According to PBEsol on rescaled r2SCAN geometries, a single F atom inserted into amorphous Ru72B28 (avg. over cells, lowest-energy site occupancy 1/2, equilibrium with F2 (ideal gas)) (remark: not checked against measurements; a most stable site has a host atom moved to another place, and a lower one may have been missed; a site's energy may be too low, if the glass itself settled; a learned potential made the glass) has a base-10 logarithm of the gas pressure in bar at 25 °C of -4.2, a base-10 logarithm of the gas pressure in bar at 100 °C of -1.7 and a base-10 logarithm of the gas pressure in bar at 400 °C of 2.6.